Calculated properties

Within DFT (LDA), cubic Pt4RuTa [F-43m, no. 216] (remark: doubtful: the run may have ended in a false, metastable or unconverged electronic or spin state) is found to have a magnetization M of 0.00 Bohr magnetons per atom.

monoclinic Ni3Pt2Co2 [Cm, no. 8] was studied in DFT (LDA), where its magnetization M equals 0.88 Bohr magnetons per atom.

Within DFT (LDA), RaCrS2 [P4/nmm] (spins alternating (110) planes) is found to have a magnetization M of 0.00 Bohr magnetons per atom.

Within MS1, MnNi6Sn [P4/mmm] is found to have a magnetization M of 0.84 Bohr magnetons per atom.

Within DFT-PBEsol, MnFe5GeGa [Amm2] is found to have a magnetization M of 1.42 Bohr magnetons per atom.

Within DFT (r2SCAN), hexagonal CoMnGe [P63/mmc, no. 194] is found to have a magnetization M of 1.45 Bohr magnetons per atom. In the lab, it shows a saturation moment per atom of 0.9 μB (Ni2In type).

orthorhombic AgNi [Pmma, no. 51] (ferromagnetic configuration) was studied in PBEsol+SOC, where its magnetization M equals 0.13 Bohr magnetons per atom.

MnVPt6Ni [Fmm2] was studied in DFT-PBEsol, where its magnetization M equals 0.44 Bohr magnetons per atom.

Within DFT (r2SCAN), trigonal CoRuSrO6 [P312, no. 149] is found to have a magnetization M of 0.11 Bohr magnetons per atom.

Within HISS, trigonal Cu2UP2 [P-3m1, no. 164] is found to have a magnetization M of 0.40 Bohr magnetons per atom.

Within r2SCAN+D3(BJ), tetragonal O (oxygen) [P42/mnm, no. 136] (under 8 GPa) is found to have a magnetization M of 1.00 Bohr magnetons per atom.

tetragonal PtCr2WP [P4/mmm, no. 123] was studied in DFT (LDA), where its magnetization M equals 0.00 Bohr magnetons per atom.